Computed values

crystal & symmetry & theory & result \\
\hline
Ba2PdPtBi4 & Amm2 & r2SCAN+rVV10 & states at Fermi level with spin-orbit coupling 0.35 per eV per atom \\
Y$_{3}$Co$_{2}$Sn$_{4}$ & C2/m, no. 12 & r²SCAN & states at Fermi level with spin-orbit coupling 0.46 per eV per atom \\
Rh$_{2}$PtBi$_{4}$ & Fdd2, no. 43 & r²SCAN & states at Fermi level with spin-orbit coupling 0.66 per eV per atom \\
La$_{2}$YScSb$_{4}$ & P2/m, no. 10 & r2SCAN+rVV10 & states at Fermi level with spin-orbit coupling 0.12 per eV per atom \\
Na$_{4}$MnSc$_{3}$Te$_{8}$ & R$\bar{3}$m, no. 166 & r2SCAN+rVV10 & states at Fermi level with spin-orbit coupling 0.26 per eV per atom \\
Sr2Ir4AlSi3 & P-4m2 & r²SCAN & states at Fermi level with spin-orbit coupling 0.38 per eV per atom \\
Ca$_{2}$RuAuN & P4/mmm, no. 123 & r²SCAN & states at Fermi level with spin-orbit coupling 0.39 per eV per atom \\
MgHf$_{4}$Co$_{5}$ & P4/mmm, no. 123 & r²SCAN & states at Fermi level with spin-orbit coupling 0.31 per eV per atom; cohesive energy with spin-orbit coupling 5.21 eV/atom \\